DFT results

hydroxylated monoclinic HfO2(-111), with 2.3 terminal OH and 2.3 bridging OH per nm², surface O atom (bonded to Hf, and to Zn of the adsorbate; 0.1 Å above the adsorbate-free surface's top heavy atom) beside the adsorbed product of the step O-H* + O-ZnEt* → (O)2Zn* + C2H6 (earlier: ZnEt2 binds at O-H and loses Et as C2H6), coverage 0.76 per nm² by HSE06 ΔSCF on r2SCAN+rVV10 geometries (remark: its lab check passed, but had no case like this; the product may have lower forms) => binding energy E_b of the oxygen 1s level with respect to the vacuum level of the surface without adsorbates (calibrated to one measured line) 534.51 eV, oxygen 1s core-electron binding energy shift (ΔCEBE) from the same level in the substrate -0.69 eV